Relaxed structures from a DFT study of Ge on La's site next to Si on La's site in La2O3 (P-3m1)

They can include metastable forms, forms that only their symmetry keeps from distorting, and reference structures, such as a clean host or a free molecule. Many lattices were held, and may come from another functional. Learned potentials proposed many of the starting structures, and made any amorphous part.

A supercell with the defect (1 Ge, 26 La, 42 O and 1 Si atoms), relaxed in r2SCAN:
70
Lattice="9.8381 -3.408 0 1.9676 -10.224 -6.127 -1.9676 10.224 -6.127" pbc="T T T"
La 7.858 -4.677 -10.727
La 2.006 -1.157 -10.693
La 5.944 -1.237 -10.692
La 0.037 2.294 -10.704
O 3.911 -2.356 -10.08
O 7.983 -2.381 -10.055
O 5.893 1.098 -10.068
O 9.87 -5.699 -10.006
O 1.981 1.129 -9.997
O 4.06 -4.675 -8.425
O 7.802 2.304 -8.357
O 9.729 -8.044 -8.319
O 5.984 -1.194 -8.298
O 1.93 -1.142 -8.274
O -0.017 2.287 -8.272
O 5.823 -8.05 -8.249
O 7.804 -4.629 -8.202
O 3.942 2.281 -8.236
La 3.926 -2.333 -7.653
La 7.913 -2.32 -7.656
La 9.87 -5.776 -7.618
La 2.027 -5.698 -7.597
La 5.885 1.106 -7.605
La 1.991 1.156 -7.565
La -0.012 4.618 -7.648
La 3.946 4.552 -7.601
La 7.817 -9.163 -7.498
La 5.838 -5.793 -7.483
O 1.985 -3.561 -6.331
O 3.991 -0.396 -6.266
O 9.932 -10.332 -6.192
O 1.631 3.665 -6.216
O 6.211 3.672 -6.232
O -0.036 6.941 -6.203
O 7.802 -6.951 -6.108
O 6.257 -10.495 -6.04
O 3.907 -6.409 -6.023
O 5.859 -3.358 -5.986
O 0.143 0.168 -6.04
O 7.69 0.175 -6.022
O 4.006 6.626 -5.972
La 5.841 -1.114 -4.678
La 1.985 5.564 -4.652
La 5.893 -7.985 -4.584
La 9.813 -7.937 -4.587
La 3.944 -4.499 -4.552
La 7.865 -4.484 -4.617
La 2.055 -0.881 -4.615
La 0.153 2.323 -4.622
La 7.754 2.283 -4.613
O 2.601 1.53 -4.414
O 9.924 -5.618 -4.086
O 5.359 1.453 -4.083
O 7.94 -2.177 -4.011
O 3.975 3.892 -4.043
O 1.937 -5.658 -3.928
O 5.936 -5.713 -3.941
O 3.803 -2.156 -3.867
O -0.056 4.536 -3.902
Si 3.926 2.249 -3.775
O 7.833 -4.488 -2.278
O 5.922 -1.117 -2.261
O 1.856 -0.666 -2.162
O 0.299 1.95 -2.165
O 3.983 -4.441 -2.13
La 9.815 -5.649 -1.561
La 7.905 -2.261 -1.572
La 3.868 -2.144 -1.49
Ge 1.469 0.861 -1.111
O 9.713 -3.485 -0.099

A supercell with the defect (1 Ge, 26 La, 42 O and 1 Si atoms), relaxed in PBEsol:
70
Lattice="9.8381 -3.408 0 1.9676 -10.224 -6.127 -1.9676 10.224 -6.127" pbc="T T T"
La 7.864 -4.681 -10.726
La 5.93 -1.26 -10.691
La 2.007 -1.167 -10.693
La 0.024 2.31 -10.703
O 3.902 -2.364 -10.069
O 5.887 1.077 -10.064
O 9.883 -5.715 -10
O 7.981 -2.377 -10.049
O 1.973 1.131 -10.02
O 4.063 -4.677 -8.41
O 7.789 2.304 -8.362
O 9.717 -8.048 -8.315
O 5.981 -1.213 -8.309
O 1.93 -1.136 -8.289
O -0.022 2.305 -8.29
O 5.82 -8.063 -8.197
O 7.82 -4.627 -8.186
O 3.938 2.285 -8.237
La 3.916 -2.335 -7.653
La 7.917 -2.325 -7.679
La -0.005 4.645 -7.66
La 9.882 -5.795 -7.636
La 2.025 -5.682 -7.603
La 5.884 1.079 -7.624
La 1.971 1.151 -7.601
La 3.953 4.568 -7.615
La 7.819 -9.186 -7.485
La 5.843 -5.799 -7.48
O 1.977 -3.558 -6.38
O 3.997 -0.414 -6.266
O -0.031 6.988 -6.268
O 9.931 -10.349 -6.199
O 1.593 3.691 -6.193
O 6.221 3.707 -6.209
O 6.258 -10.537 -6.051
O 7.781 -6.986 -6.087
O 3.913 -6.404 -6.018
O 5.86 -3.359 -5.959
O 0.187 0.217 -6.039
O 7.625 0.207 -6.013
O 3.999 6.547 -5.909
La 5.837 -1.132 -4.676
La 5.904 -7.971 -4.562
La 9.793 -7.931 -4.574
La 3.952 -4.505 -4.555
La 7.86 -4.471 -4.61
La 2.051 -0.872 -4.619
La 0.163 2.337 -4.622
La 7.725 2.269 -4.597
La 2 5.552 -4.631
O 2.589 1.524 -4.384
O 9.91 -5.615 -4.098
O 7.949 -2.177 -4.017
O 5.368 1.441 -4.037
O 3.977 3.899 -3.987
O 5.941 -5.706 -3.933
O 1.93 -5.641 -3.933
O 3.794 -2.163 -3.881
O -0.067 4.554 -3.896
Si 3.925 2.241 -3.735
O 7.826 -4.477 -2.284
O 5.923 -1.136 -2.263
O 1.854 -0.687 -2.187
O 0.283 1.982 -2.178
O 3.987 -4.449 -2.147
La 9.81 -5.644 -1.56
La 7.928 -2.245 -1.594
La 3.841 -2.141 -1.514
Ge 1.474 0.865 -1.123
O 9.7 -3.483 -0.11

A supercell with the defect (1 Ge, 26 La, 42 O and 1 Si atoms), relaxed in RPBE:
70
Lattice="9.8381 -3.408 0 1.9676 -10.224 -6.127 -1.9676 10.224 -6.127" pbc="T T T"
La 7.874 -4.65 -10.744
La 5.916 -1.234 -10.694
La 1.94 -1.134 -10.733
La 0.016 2.244 -10.733
O 3.874 -2.321 -10.1
O 5.904 1.106 -10.08
O 9.87 -5.742 -9.982
O 7.938 -2.343 -10.031
O 1.973 1.138 -10.021
O 4.064 -4.644 -8.419
O 7.822 2.32 -8.365
O 9.722 -8.065 -8.301
O 5.962 -1.183 -8.309
O 1.905 -1.118 -8.27
O -0.019 2.29 -8.268
O 7.808 -4.616 -8.187
O 3.933 2.283 -8.226
La 3.908 -2.306 -7.672
La 7.896 -2.31 -7.657
La -0.002 4.628 -7.675
La 9.857 -5.778 -7.619
La 2.029 -5.681 -7.613
La 5.89 1.123 -7.609
La 1.977 1.16 -7.569
La 3.95 4.56 -7.605
La 7.817 -9.195 -7.5
La 5.843 -5.794 -7.512
O 1.983 -3.541 -6.325
O 4.025 -0.401 -6.258
O -0.027 6.99 -6.252
O 9.944 -10.355 -6.227
O 7.734 -6.995 -6.182
O 6.203 3.62 -6.24
O 1.64 3.715 -6.218
O 6.241 -10.454 -6.077
O 3.963 -6.443 -6.055
O 5.885 -3.358 -5.976
O 0.125 0.164 -6.041
O 7.652 0.181 -6.008
O 7.57 6.61 -6.038
O 3.96 6.589 -5.939
La 5.847 -1.142 -4.674
La 2.049 -0.925 -4.653
La 0.152 2.346 -4.651
La 1.975 5.597 -4.657
La 5.895 -7.974 -4.579
La 9.827 -7.939 -4.585
La 3.959 -4.516 -4.574
La 7.875 -4.459 -4.617
La 7.719 2.27 -4.598
O 2.564 1.5 -4.538
O 9.916 -5.623 -4.097
O 1.94 -5.68 -3.968
O 7.979 -2.165 -4
O 5.317 1.422 -3.969
O 3.946 3.847 -3.951
O 5.954 -5.708 -3.94
O 3.814 -2.184 -3.886
O -0.073 4.566 -3.914
Si 3.845 2.194 -3.777
O 7.841 -4.473 -2.274
O 3.984 -4.451 -2.163
O 5.955 -1.162 -2.24
O 1.937 -0.614 -2.217
O 0.409 2.025 -2.205
O 3.575 2.016 -2.11
La 7.993 -2.256 -1.563
La 9.825 -5.614 -1.53
La 3.877 -2.156 -1.509
Ge 1.823 1.055 -1.26
